Formula & Symmetry & Method & Enthalpy of formation [eV atom⁻¹] \\
\hline
YFeGeH & P4/nmm, tetragonal & PBEsol & -0.67 \\
InWN₃ & Pbca, orthorhombic & r2SCAN & -0.23 \\
MgTa₂Mn & P4/nmm, tetragonal & r2SCAN & -0.04 \\
CrVF₇ & P-1, triclinic & r²SCAN+U+rVV10 & -2.96 \\
Fe₂MoO₆ & Pbcn, orthorhombic & r²SCAN+U & -1.70 \\
BaSr₂Ti₂VN₆ & P2₁/m, monoclinic & PBEsol & -1.34 \\
Mg₇B & I4/mmm, tetragonal & r2SCAN & 0.20 \\
YFeScCrN4 & C2/m & r2SCAN & -1.24 \\
Fe₂SBr₂ & Pc, monoclinic & r²SCAN+rVV10 & -0.51 \\
AlV₁₄N₁₅ & R-3m, rhombohedral & r2SCAN & -1.34 \\
YCoSi₂ & Cmcm, orthorhombic & r2SCAN & -0.75 \\
V5As2Se4 & Pnnm & r²SCAN+rVV10 & -0.89 \\
LaMgTiN₃ & C2/c, monoclinic & r2SCAN & -1.54 \\
Li₃Cr₄O₈ & P1, triclinic & r²SCAN+U & -2.31 \\
Co₁₅P₄₉ & R-3, rhombohedral & r2SCAN & -0.45 \\
In₂AlO₄ & P-1, triclinic & r2SCAN & -2.19 \\
NaMn2ScO4 & R-3m & r²SCAN+U & -2.55 \\
carbon dioxide phase V & - & optB86b-vdW & -1.01 \\
Sr₂RhSe₃F & C2/m, monoclinic & r2SCAN & -1.92 \\
ZrTa₂O₆ & P4₂/mnm, tetragonal & HSE06 & -2.92 \\
NaAg₃RuO₅ & C2/m, monoclinic & r2SCAN & -0.77 \\
RbMgNbO₄ & Pna2₁, orthorhombic & r2SCAN & -2.75 \\
Ni₃Pt & P6₃/mmc, hexagonal & r2SCAN & -0.06 \\
SbB₂O₂F₅ & P-1, triclinic & r²SCAN+rVV10 & -2.66 \\
Sr₃CoRuO₆ & C2/c, monoclinic & r²SCAN+U & -2.36 \\
MgGa₂O₂ & P-3m1, trigonal & r2SCAN & -1.63 \\
Co6InN3 & Cmmm & r2SCAN & 0.04 \\
MnFeV₂O₈ & P1, triclinic & r²SCAN+U & -2.08 \\
V₂OS₃ & C2/m, monoclinic & r²SCAN+rVV10 & -1.41 \\
BeMnO3 & R-3 & r²SCAN+U & -2.15 \\
GaC3N5 & P1 & r²SCAN+rVV10 & -0.09 \\
Sr₂Mn₂O₅ & Pbam, orthorhombic & r²SCAN+U & -2.61 \\